* Sc2Ga3AlN6 (space group C2/m): r²SCAN enthalpy of formation -1.02 eV/atom
* Mg5STe3Se (space group Cm): PET-MAD-S 1.6 (machine-learned potential) enthalpy of formation -1.25 eV/atom